DFT results

r2SCAN+rVV10 predicts that the band of the O-H stretch of hydrogen-bonded OH bonded to Hf and Si (one mode per cell) at the reacting site before the step O-HfCl3* + tBuOH → O-HfCl2(OtBu)* + HCl (earlier: HfCl4 binds at O-H and loses Cl as HCl) on α-cristobalite SiO2(101) with 4.9 single silanols per nm² (1.6 nm² cell) has a d_avg of the bonds involved in the stretching mode of 0.978 Å, a Cartesian IFC between the bonded atoms in the bond direction of 42.9 eV/Å² and a length of the H···O hydrogen bond of 2.15 Å.